DFT results

Compound	Space group	Theory	Energy of formation [eV/atom]	measured
monoclinic CoWCl₅	C2/m	r2SCAN+U	-1.0	-
tetragonal EuTcH₈	I4mm	r2SCAN	-0.2	-
BaYMn2O6	Fm-3m	r2SCAN	-2.7	-
orthorhombic Ba₄FeO₅	Immm	r2SCAN+U	-2.6	-
trigonal Rb₃Bi₂F₉	P3̄m1	r2SCAN	-2.7	-
ferroelectric CsH₂PO₄	-	PBE	-1.8	CsH2PO4 (P21/m): formation enthalpy -374 kcal/mol (298 K)
KPN2	I-42d	r2SCAN	-0.7	-
tetragonal LiAgGa₂S₄	I4̄	HSEsol	-0.9	-